Calculated properties

CoSi(100) slab with Co/Si termination and a NO adsorbate layer, 1.17 nm² cell; optB88-vdW//rev-vdW-DF2 (remark: not checked against measurements; the surface itself rearranges); average adsorption energy per adsorbate at a coverage of 10.2 nm⁻² (negative if bound): -1.77 eV
amorphous In-Ga mixed oxide with a molar In-to-Ga ratio of 1:1, O atom (of a hydroxyl; neighbours In at 2.13 Å (which has 6 O), In at 2.16 Å (5 O), Ga at 2.28 Å (6 O); H at 0.985 Å; 0.99 Å from the defect) at interstitial H (charge +1; as a hydroxyl; nearest metals In at 2.6 Å, Ga at 2.8 Å, In at 2.8 Å, Ga at 3.0 Å and Ga at 3.0 Å); r²SCAN (remark: not checked against measurements; a learned potential made the glass; without the cell's charged background, about 0.2 eV higher per unit of positive charge; with the core hole its sign may differ); initial-state O 1s core-level binding energy shift relative to the O average in the defect-free film: 0.85 eV; change in the atom's initial-state O 1s binding energy on introducing the defect: 1.14 eV
hydroxylated α-Al$_2$O$_3$(0001) (15.3 bridging OH/nm²), band of the O-H stretch of OH bonded to two Al (one mode per cell) at the reacting site after the step O-H* + SiH3(NSi2H6) → O-SiH3* + disilazane, 1.4 nm² cell; GGA-PBEsol (remark: the product may have lower forms); average length of the stretching bonds: 0.975 angstrom
(0001) face of beta-Si$_3$N$_4$ covered with 6.0 OH and 6.0 NH per nm², ordered monolayer of the silanetriol C4H12O3Si (O-H* + R-Si(OH)3 → O-Si(OH)2R* + H2O, R = butyl); r2SCAN+rVV10 on rev-vdW-DF2 geometries (remark: not checked against measurements; the silanes aren't cross-linked; a small difference, which magnifies errors); ΔE$_{rxn}$ per additional molecule for a coverage change from 2.00 to 4.00 nm⁻² (exothermic if negative): -0.7 eV
reaction SiBr3I* → SiBr3* + I* on Si-terminated ZrSi2(021) (axes c < a < b); optB88-vdW//rev-vdW-DF2 (remark: the same calculation in rev-vdW-DF2 missed its lab check; the saddle is mainly another motion than the bond's breaking); barrier height from the adsorbed reactant to the transition state: 0.08 eV; E$_{TS}$ relative to the gas-phase reactant: -0.78 eV
4H-SiC in P6$_3$mc, hexagonal, interstitial silicon (Si$_\text{i}$), 4H polytype, charge +3, spin 1/2, about C3v symmetry, nucleus: Si with 3 C at 1.83 Å and 6 Si at 2.36 to 2.37 Å, part of the defect and with the most spin; DD-PBE0 on HSE06 geometries (remark: this charge is never the stable one; the isotropic part lacks core polarization); isotropic part of the ²⁹Si hyperfine tensor: -1040 MHz; ²⁹Si dipolar hyperfine coupling T (A∥ = a$_{iso}$ + 2T): -38.3 MHz
the gas-phase reaction SiCl3(OMe) → SiCl2(OMe) + Cl; ωB97M-V//PBE0-D3(BJ); bond dissociation enthalpy at 298 K: 477.2 kJ mol⁻¹; Gibbs free energy of reaction at 298 K and 1 bar: 433 kJ mol⁻¹; Gibbs free energy of reaction at 500 K and 1 bar: 402 kJ mol⁻¹; Gibbs free energy of reaction at 700 K and 1 bar: 372 kJ mol⁻¹
gas-phase dissociation GaF3(NCMe)⁺ → GaF3⁺ + MeCN, NCMe: acetonitrile; ωB97M-V//ωB97X-D3(BJ) (remark: not checked against measurements); dissociation energy at 0 K: 3.23 eV
bare cubic TaN(100), distorted, reaction Mo(CO)6 → Mo(CO)5* + CO*, 1.54 nm² cell, gas at 10 Pa; transition-state theory on r2SCAN+rVV10 (remark: this method missed its lab check on sticking probabilities; a structure isn't fully relaxed; the ideal slab's distortion is peculiar to this cell; the saddle may be that of another motion); Arrhenius activation energy at 250 °C, relative to the adsorbed state: 0.57 eV; log10 A (s⁻¹), reaction from the adsorbed state, 250 °C: 13.4; common logarithm of the forward reaction rate coefficient (per second, from the adsorbed state) at 250 °C: 7.9; log10 of the back-reaction rate constant in s⁻¹ at 250 °C: 11.4; log10(r$_{fwd}$ / s⁻¹) per site at 250 °C, reverse reaction neglected: 4.2
gas-phase abstraction from AlCl₃ by atomic hydrogen to form AlCl₂ and HCl; ωB97X-D3(BJ); 298 K reaction entropy at 1 bar: 48.7 J/(mol K); change in zero-point energy on reaction: 12.2 kJ mol⁻¹
gaseous triethoxyarsine (As(OEt)3), O atom (bonded to C and As; one of 3 alike), isolated molecule; r2SCAN+rVV10; O–C bond length: 1.43 angstrom; O–As bond length: 1.78 angstrom
GeO$_2$/Ge(111) interface, O atom (bonded to 2 Ge at 1.74 to 1.75 Å with an angle of 129°; 4.6 Å into the amorphous GeO2 from the interface) in a stack; r2SCAN ΔSCF on HSE06 geometries (remark: atoms' shifts narrowly missed their lab check; one small model of the interface); O 1s chemical shift from the average binding energy in the bulk-like region of the amorphous GeO$_2$: -0.01 eV
amorphous phase of In-Ga-Zn-O with 3:1:2 cation stoichiometry, O atom (bonded to 1 In and 2 Ga; 3.50 Å from the defect) at an O vacancy (charge 0; the missing O was bonded to 2 In and 1 Ga; nearest metals In at 1.7 Å, In at 1.9 Å, Ga at 2.3 Å, In at 3.3 Å and In at 3.7 Å); r²SCAN (remark: such values missed their lab check; a learned potential made the glass; it may ionize in a larger cell); oxygen-17 quadrupolar coupling C_Q: 5.06 MHz; electric-field-gradient (EFG) asymmetry η: 0.14
hydrogenated amorphous silicon carbonitride (SiCN:H) with 39% H (modelled as Si36N22C28H54), reaction Si-CH3 + CH3OH → Si-OCH3 + CH4 of one molecule with one Si-CH3 bond, mean over 3 typical bonds; r2SCAN on r2SCAN+rVV10 geometries (remark: the same calculation in r2SCAN+rVV10 missed its lab check on reaction energies; the glass is a bond-switching model); reaction energy ΔE (from the isolated molecule and bare glass, byproduct released as gas, negative if favorable): -1.28 eV
reaction Ru(EtCp)(dmpd)* → Ru(dmpd)* + (EtCp)* on Ru(0001) precovered with 0.6 dmpd per nm², 1.59 nm² cell, dmpd: 2,4-dimethylpentadienyl; RPBE//rev-vdW-DF2 (remark: DFT didn't follow the whole path; the saddle is mainly another motion than the bond's breaking; it binds differently on the clean surface; the clean surface's value is doubtful); transition-state destabilisation relative to the clean surface, both energies referenced to the gas (positive = less stable): 0.58 eV
low-density a-InGaZnO$_4$ model with ρ = 5.24 g·cm⁻³, metal with a share of the trapped electrons at an O vacancy (charge 0); LAK on r2SCAN geometries (remark: such values missed their lab check; a learned potential made the glass; some sites aren't minima in HSE06; some sites include a lasting rearrangement of the glass); absolute ⁶⁷Zn C_Q (mean of 15 sites where that metal is Zn): 32.3 MHz; min abs(C_Q) of ⁶⁷Zn over 15 sites where the atom is Zn: 6.6 MHz; highest absolute value of C_Q(⁶⁷Zn) across 15 Zn-occupied sites: 47.7 MHz; 1σ dispersion in the magnitude of C_Q (e²qQ/h) for ⁶⁷Zn over 15 zinc sites: 11.5 MHz; size of the quadrupole coupling C_Q of ⁶⁷Zn (mean over the 6 sites where it's bonded to 2 O): 42.2 MHz; size of the quadrupole coupling C_Q of ⁶⁷Zn (mean over the 8 sites where it's bonded to 3 O): 25.0 MHz
amorphous In-Ga-Zn oxide (In:Ga:Zn = 5:1:6), In atom (bonded to 6 O; to 5 O without the defect; 3.33 Å from the defect) at interstitial H (charge -1; as H on metal; nearest metals Zn at 1.7 Å, Zn at 1.7 Å, Zn at 1.8 Å, In at 2.9 Å and Zn at 3.3 Å); HSE06 on r2SCAN geometries (remark: such values missed their lab check, which had only other elements; a learned potential made the glass; usually not the lowest form at this charge; includes a lasting rearrangement of the glass); ¹¹⁵In nuclear quadrupole coupling constant (C_Q): -373 MHz
α-AlF3(01-12) with one added AlF3 unit, ligand transfer F* + AlCl2(CH3) → Cl* + AlFCl(CH3), which hands Cl to the added Al atom (originally bonded to 5 F), 1.92 nm² cell; r2SCAN+rVV10 (remark: this method missed its lab check on barriers; a higher saddle may lie on the way; a lower path may exist; the barrier may be largely the molecule's release from another site); barrier height measured from the adsorbed state: 3.02 eV; saddle-point energy relative to the separated reactants: 0.21 eV; reverse barrier from the adsorbed products: 1.81 eV; overall activation barrier including product desorption (maximum energy increase from any state to a subsequent one): 3.12 eV
the aqueous equilibrium [MoO(O2)2(H2O)2] ⇌ [MoO(O2)2(OH)]⁻ + H2O + H⁺, ligand, in any protonation state: peroxide; DLPNO-CCSD(T)/CBS//B3LYP-D4 plus ωB97M-V/SMD solvation with no outer waters and a literature proton hydration energy (remark: the same calculation in ωB97M-V/SMD missed its lab check; the method's mean absolute error on like measurements is 4.4 log units); acid dissociation exponent at 25 °C: -1.0
thermal AB-cycle ALD of TaSi$_2$ (A = TaCl$_5$, B = SiH$_2$Cl$_2$) on Si-terminated TaSi$_2$(10$\bar{1}$2), doses: 10 Pa for 2 s then 100 Pa for 10 s, with 5 s purges; a mean-field microkinetic model on rev-vdW-DF2 (worse than guessing on published processes) (remark: this model missed its lab check; some by-products' volatility is assumed; saturation is unsure, as dense layers rebuild the surface; rests on which adsorbates are assumed to crowd each other; a dose's limit may be the assumed depth at some temperatures); lower limit of the ALD temperature window (scanned from 50 to 400 °C): 350 °C; high-temperature end of the ALD window for a scan from 50 to 400 °C: 400 °C
monoclinic (P21/c) ZrO$_2$ with Y on 3.12% and Sc on 3.12% of cation sites and compensating vacancies on 1.56% of O sites, stress-free, one quasi-random Zr30YScO63 cell; GGA-PBEsol (remark: not checked against measurements); energy difference from the polar Pca2_1 phase, E − E(Pca2_1): -48.2 meV per formula unit
reaction Rh(cod)(Cp)* + H* → Rh(cod)* + CpH* on Rh(111) precovered with 5.1 H per nm², 1.57 nm² cell, cod: 1,5-cyclooctadiene; rev-vdW-DF2 (remark: this method missed its lab check on clean surfaces' barriers; the path may rise further; a lower path may have been missed; only an estimate, as no saddle converged); activation barrier from reactants adsorbed at infinite separation: 0.80 eV
gas-phase dissociative electron attachment e⁻ + PhEt → CH2Ph + CH3⁻, parent molecule: ethylbenzene; ωB97M-V//ωB97X-D3(BJ) (remark: not checked against measurements); thermochemical threshold E$_{th}$(0 K): 3.27 eV
ferroelectric orthorhombic HfO$_2$, silicon replacing hafnium (Si$_\text{Hf}$), charge -1, spin 1/2, about C1 symmetry, nucleus: O with 1 Si at 1.68 Å and 2 Hf at 2.17 to 2.22 Å, 1.68 Å from the atom with the most spin; DD-PBE0 on HSE06 geometries (remark: the electron may be partly the host's own; the sign means little, as η is near 1); ¹⁷O quadrupole coupling constant: 3.23 MHz
[Ru(C$_5$H$_7$O$_2$)(H$_2$O)$_4$]²⁺(aq) ⇌ [Ru(C$_5$H$_7$O$_2$)(OH)(H$_2$O)$_3$]⁺(aq) + H⁺(aq), ligand, in any protonation state: acetylacetonate; LC-ωPBE-D3(BJ)/SMD//B3LYP-D4 with no outer waters and a literature proton hydration energy (remark: the same calculation in ωB97M-V/SMD missed its lab check; the method's mean absolute error on like measurements is 4.1 log units); acid dissociation exponent at 25 °C: 2.9
gas-phase dissociative ionization e⁻ + GaH2(SiMe3) → GaH2 + SiMe3⁺ + 2 e⁻; PBE0-D3(BJ)//ωB97X-D3(BJ) (remark: not checked against measurements); thermochemical threshold E$_{th}$(0 K): 9.09 eV
clean C54 TiSi$_2$(001) surface, surface Ti atom (bonded to 8 Si, and to F of the adsorbate; 0.1 Å above the adsorbate-free surface's top heavy atom; one of 2 alike) beside reacted F2 (split into 2 × F (on Ti)), coverage 0.64 per nm²; r2SCAN ΔSCF on r2SCAN+rVV10 geometries (remark: its lab check passed, but had no case like this; the thin slab distorts; the surface is metastable, as it has a lower form; other products may be lower); Ti 2p3/2 CLS relative to the substrate component: 1.17 eV; Ti 2p3/2 core-level shift excluding final-state screening, relative to the same line of the substrate: 1.39 eV; final-state (screening) contribution to the Ti 2p3/2 binding energy shift from the substrate line: -0.22 eV
gas-phase reaction CoCp(CO) + B(OH)(OSiH3)2 → CoH(OB(OSiH3)2)Cp(CO), second reactant: a molecular model of boron's hydroxyl; surface modeled: silica; PBE0-D3(BJ)//ωB97X-D3(BJ) (remark: not checked against measurements); enthalpic barrier at 298 K from infinitely separated reactants along the singlet reaction path: 99.8 kJ mol⁻¹
OsSi in Pm$\bar{3}$m, cubic, interstitial oxygen (O$_\text{i}$); LAK + defect scattering theory (remark: not checked against measurements; spin-orbit coupling would change it); residual resistivity increase per at.% of defects, dilute limit: 26.0 μΩ cm per at.%
an isolated pair of neutral P and Bi atoms, lowest electronic state found, positive if the Bi end is positive; scalar-relativistic r2SCAN; electric dipole moment μ(r = 0.3 Å): 1.08 D; electric dipole moment μ(r = 0.35 Å): 2.10 D; electric dipole moment μ(r = 0.4 Å): 2.77 D; electric dipole moment μ(r = 0.45 Å): 0.73 D; electric dipole moment μ(r = 0.5 Å): 1.56 D; electric dipole moment μ(r = 0.6 Å): -1.03 D
Si, niobium substitutional (Nb$_\text{Si}$), charge 0, spin 1/2, about D2d symmetry, nucleus: Si with 4 Si at 2.35 to 2.36 Å, 7.7 Å from the atom with the most spin, mean of 8 alike; r2SCAN on HSE06 geometries (remark: the isotropic part lacks core polarization); isotropic part of the ²⁹Si hyperfine tensor: -1.51 MHz; ²⁹Si dipolar hyperfine coupling T (A∥ = a$_{iso}$ + 2T): 0.08 MHz
bare TiN(100) slab, bis(tert-butylimido)bis(dimethylamido)molybdenum adsorbed on a full inhibitor layer of bis(dimethylamino)dimethylsilane (bound by SiMe2(NMe2)2 → SiC4H12N* + C2H6N*; 1.1 per nm²), less one molecule per cell,, 1.78 nm² cell, gas at 10 Pa; transition-state theory on r2SCAN+rVV10 (remark: not checked against measurements; with estimated vibrations); log10 θ$_{eq}$ of the intact molecule at 250 °C, neglecting reactions: 0.0